DFT results

* hexagonal Cu₂Sb (dicopper antimonide) [P6₃/mmc]: HSE06 near-Fermi-level density of states (DOS, window half-width ≈ 0.2 eV) 0.288 states/eV per atom